lanthanum tin selenide La2SnSe4 (C2/m); r²SCAN; mean atomic volume: 32.8 Å^3/atom
Ca3GeF2 (Cmcm), at the lattice parameters of Ca3SnF2; PBEsol; computed bandgap energy: 0.71 eV
SrHe2TiF6 (Fm-3m), at the lattice parameters of CaHe2TiF6; r2SCAN0; computed bandgap energy: 8.70 eV
indium gallium aluminum oxide InGaAl2O6 (R-3), uniaxial [0001] strain of -0.5%; r²SCAN; mean atomic volume: 10.5 Å^3/atom
magnesium cadmium niobium sulfide MgCdNb2S7 (C2); HSE06; average distance between Mg and its 6 nearest neighbours: 2.631 Å; average distance between Cd and its 6 nearest neighbours: 2.734 Å
TaIrRhNi intermetallic (Pmmm), at the lattice parameters of HfIrRhNi; mBEEF; mean density of states in a window of roughly ±0.2 eV centred on EF: 0.413 states/eV per atom; mean Fermi velocity ⟨vF⟩: 3.993 10⁵ m/s; spin polarization around the Fermi energy: -35.93 %; largest atomic spin magnetic moment: 0.498 Bohr magnetons
zinc-blende AlAs (F-43m), at 1.5 GPa; GW (G₀W₀@PBE); computed direct gap Eg,dir: 3.129 eV [expt.: AlAs (F-43m) at ambient pressure: smallest direct gap 3.0 eV (298 K)]
Ag2ScBSe4 (I-4); PBEsol; C13: 61.97 GPa; C33: 96.46 GPa; C44: 8.37 GPa; νH: 0.422; polycrystalline P-wave velocity: 3.903 km/s; polycrystalline transverse sound velocity: 1.431 km/s
La3O2S (P-3m1), at the lattice parameters of La3N2S; PBEsol; out-of-plane (c-axis) ρλ product: 14.79 10⁻¹⁶ Ω m²
Na3BiS4 (I-43m); PBEsol (remark: doubtful); mean high-frequency relative permittivity: 6.965; directionally averaged long-wavelength refractive index: 2.639
Cs2TeICl5 (I4mm); r²SCAN; orientationally averaged effective hole mass (harmonic average): 1.571 m0
copper germanide Cu5Ge (R32); r²SCAN (remark: without LO-TO splitting); maximum zone-center phonon frequency (no LO-TO splitting): 245 cm^-1
lanthanum iridium zinc boride LaIr2Zn2B (P4/mmm); PBEsol; resistivity–mean free path product in the basal plane: 35.38 10⁻¹⁶ Ω m²; out-of-plane (c-axis) ρλ product: 29.46 10⁻¹⁶ Ω m²; νH: 0.242; polycrystalline P-wave velocity: 5.060 km/s; polycrystalline transverse sound velocity: 2.951 km/s; θD from elastic constants: 386.0 K
ZnCdSn3O8 (Cm), +1% uniaxial strain along [010]; HSE06; computed direct gap Eg,dir: 2.976 eV
Cd4ZnS2Te3 (R3m); HSE06; computed bandgap energy: 0.98 eV
CoTeI (Pmmn), uniaxial [100] strain of +0.8%; r2SCAN+rVV10 (remark: without LO-TO splitting); maximum zone-center phonon frequency (no LO-TO splitting): 256 cm^-1